DFT results

1. (100)-oriented SrZnRhSn2 surface (#129), 4.6 Å thick layer: WC (remark: doubtful: it includes the strain energy of another functional's geometry) E_surf 0.8 J/m^2
2. LaZnIn (P63mc), Ag substituting for Zn, 1 in 8: DFT (LDA) (remark: doubtful: it includes the strain energy of another functional's geometry) ΔE_sub 0.3 eV
3. V8Au (I4/mmm), (100) surface, 4.4 Å film: hybrid DFT (HSE06) (remark: doubtful: it includes the strain energy of another functional's geometry) E_surf 3.0 J/m^2
4. Mg2Pt5AsP (#99): DFT-PBEsol volume per atom 16 Å³ per atom
5. Pt5Zn6 (Immm), neutral Zn vacancy (13-fold site), 33-atom cell: DFT (r2SCAN) electronic density of states near the Fermi level (within about 0.4 eV) 0.239 states/eV per atom
6. (010)-oriented CsCuAs surface (#12), 6.2 Å thick layer: DFT (LDA) workfunction 3.3 eV
7. Mg2Sc2Au3Zn (P-4m2): DFT (r2SCAN) a-axis length 4.686 Å, lattice parameter c 6.613 Å
8. high-pressure Ama2 LiBH4, neutral Cu in an interstitial position (Cu_i), 48 atoms/cell: DD-PBE0 (remark: doubtful) theoretical largest spacing between adjacent energy levels near the Fermi level 3.605 eV, total spin magnetic moment of the cell 1 μB
9. NaBa3SbO6 (R-3c), neutral Sb vacancy, 44-atom cell: DFT-PBEsol total spin magnetic moment of the cell 5 μB, maximum spin magnetic moment on a single atom 0.625 μB
10. Ti3Sn (#59): DFT-PBEsol electronic density of states near the Fermi level (within about 0.4 eV) 1.119 states/eV per atom
11. VIrAl2 (Fm-3m), (110) surface, 8.5 Å film: HLE17 electronic density of states near the Fermi level (within about 0.2 eV) 0.536 states/eV per atom, spin polarization near EF -3.25 %, maximum spin magnetic moment on a single atom 2.967 μB
12. ZrOTe (#129): SevenNet-0+D3(BJ) (machine-learned potential) E_f -2.1 eV/atom